Formula & Symmetry & System & Method & Remark & Result \\
\hline
fluorinated bixbyite In$_{2}$O$_{3}$(111), F areal density 3.4 × 10¹⁴ cm⁻² & - & ligand transfer F* + Ga(NMe2)3 → NMe2* + GaF(NMe2)2, which hands NMe2 to a top In atom (originally bonded to 3 O and 3 F), simulation cell with a 1.78 nm² cross-section parallel to the surface & HSE06-D3(BJ)//r2SCAN+rVV10 & not checked against measurements; its electronic state is in doubt; the product has a lower form & reaction energy from the separated reactants to the separated products 1.41 eV; E$_{des}$(product) 2.74 eV \\
Pb2ZrTiO6 & R3m & Rh on Zr's site & G0W0@r2SCAN + r2SCAN relaxation energies & less sure for a partly filled d or f shell; a charge may not be stable; the host's gap is unsure; not converged with the cell's size; not checked against measurements & (-/0) charge transition level above the VBM 1.26 eV \\
niobium disilicide & #180 & free-standing (10$\bar{1}$0) slab, 1.62 nm thick,, 23-layer slab, Si-terminated on both sides, outermost Si–Si interlayer spacing 0.66 Å before relaxation & r²SCAN & - & relaxed interlayer distance between layers 1 and 2 from the top 0.505 Å; relaxed interlayer distance between layers 2 and 3 from the top 0.612 Å; relaxed interlayer distance between layers 3 and 4 from the top 0.719 Å \\
interstitial-type O defect near the interface of a monoclinic HfO$_{2}$(001) layer on non-crystalline SiO$_{2}$ & - & at a depth of 0.1 Å from interface 1 in m-HfO$_{2}$, coordination 1 O at q = +2, 2 Si at q = -2 & HSE & one site in one model; its depth differs with its charge & spin-only total magnetic moment of the supercell, charge state -2 0.00 μ_B; shortest bond length of the O atom, to Si, charge state -2 1.642 Å; Q(O) from IAO analysis, charge state -2 -0.92 e \\
NH$_{2}$OH-induced Si-O bond rupture in the Si(OSiH$_{3}$)$_{2}$F-OSiH$_{3}$ cluster model of SiO$_{2}$ in aqueous media with the reagent's O as the donor atom & - & associative pathway, 3 additional explicit waters, etchant concentration 1 mol/L & ωB97M-V/SMD//B3LYP-D4 & this method missed its lab check & ΔG(separated reactants → reactant complex) at 25 °C 24.0 kJ mol⁻¹; Gibbs free energy of the first transition state (Si-O bond formation) relative to the separated reactants at 25 °C 41.2 kJ mol⁻¹; free-energy difference at 25 °C (first intermediate, an adduct, minus separated reactants) 15.0 kJ mol⁻¹; Gibbs free energy of the second intermediate (adduct) relative to the separated reactants at 25 °C 72.7 kJ mol⁻¹; Gibbs energy ΔG of the post-reactive complex relative to the reactants at infinite separation (25 °C) 23.4 kJ mol⁻¹ \\
OH-terminated α-cristobalite SiO$_{2}$(101) with 4.9 OH nm⁻² as single silanols & - & reaction O-SiF3* + H2O → O-SiF2(OH)* + HF (co-reactant's ligand exchange; following O-H* + SiF4 → O-SiF3* + HF; the grafted Si is bonded to one O of the surface), calculated in a cell of 1.63 square nanometers & HSE06-D3(BJ)//r2SCAN+rVV10 with a CCSD(T) cluster correction & r2SCAN+rVV10 missed its lab check on barriers; a higher saddle may lie on the way & activation energy from the adsorbed state 1.11 eV; E$_{TS}$ relative to the separated reactants 0.37 eV; E$_{a}$,rev (from adsorbed products) 0.83 eV; overall barrier height including desorption, max(E$_{j}$ − E$_{i}$) over all states i and later states j 1.11 eV \\
amorphous GaZnO_x (Ga/Zn = 2/1) & - & O atom (bonded to 3 Ga; 3.52 Å from the defect) at an O vacancy (charge +2; the missing O was bonded to 2 Ga and 1 Zn; nearest metals Ga at 1.9 Å, Ga at 2.1 Å, Zn at 2.5 Å, Ga at 3.4 Å and Ga at 3.5 Å) & r²SCAN & not checked against measurements; a learned potential made the glass; without the cell's charged background, about 0.2 eV higher per unit of positive charge; with the core hole its sign may differ & initial-state chemical shift of the O 1s binding energy from its mean in the defect-free film 0.57 eV; initial-state oxygen 1s core-electron binding energy minus that of the same atom without the defect -0.17 eV \\
titanium mononitride & #225 & atomic C_ads on the (100) face, unreconstructed vicinal (501) surface, steps along [010], 10.5 Å terraces, one C per 8.4 Å of step, C at the step bonded to 1 step-edge N and 1 step-edge Ti & r2SCAN+rVV10 on rescaled PBEsol geometries & not checked against measurements; a single point with large forces left, so relaxing it would change the energy; the surface rearranges with the guest at the step, so a lower structure may exist & E − E(most stable terrace site) -1.10 eV \\
carbon interstitial close to the SiO$_{2}$/Si$_{3}$N$_{4}$ interface & - & 1.3 Å into the amorphous SiO2 from interface 2, bonded to 1 N + 1 O + 1 Si at charge +2, bonded to 1 O + 2 Si at charge -2 & HSE & one site in one model; a metastable level; its depth differs with its charge; this method missed its lab check; includes rebonding & vertical transition level relative to the a-Si$_{3}$N$_{4}$ valence band maximum, q = +2 → +1 2.15 eV; structural relaxation energy after vertical charging, q = +2 to q = +1 1.64 eV; vertical transition level relative to the a-Si$_{3}$N$_{4}$ valence band maximum, q = +1 → +2 -0.53 eV; structural relaxation energy after vertical charging, q = +1 to q = +2 1.03 eV; 1D configuration coordinate offset ΔQ, charge states +2/+1 12.3 amu^½ Å \\
rhenium & #194 & tensile loading in the [0001] direction, uniaxial stress state & r²SCAN & in r2SCAN the structure is unstable, or nearly so, even before it's strained & interatomic distance for the most elongated Re–Re neighbor pair under 0% tensile strain 2.740 Å; interatomic distance for the most elongated Re–Re neighbor pair under 1% tensile strain 2.756 Å; interatomic distance for the most elongated Re–Re neighbor pair under 2.5% tensile strain 2.781 Å; interatomic distance for the most elongated Re–Re neighbor pair under 5% tensile strain 2.823 Å; interatomic distance for the most elongated Re–Re neighbor pair under 7.5% tensile strain 2.866 Å; interatomic distance for the most elongated Re–Re neighbor pair under 10% tensile strain 2.909 Å \\
a-Si:H supercell of composition H$_{12}$Si$_{108}$ (hydrogen atomic fraction 10%) & - & reaction Si-H + CH3OH → Si-OCH3 + H2 of one molecule with one Si-H bond, one bond chosen as typical (1.49 Å), attacked Si coordinated by 1 H and 3 Si, leaving H by 1 Si & rev-vdW-DF2 on r2SCAN+rVV10 geometries & barely checked against measurements; a learned potential made the glass; some cells of the glass have a lower form; probably about 0.2 eV too low, to judge by coupled cluster on molecules & E(TS) − E(free molecule) − E(empty glass) 1.56 eV \\
gaseous RuH(GeH3)(CO)3 & - & - & ωB97X-D3(BJ) & - & dipole moment 2.01 D \\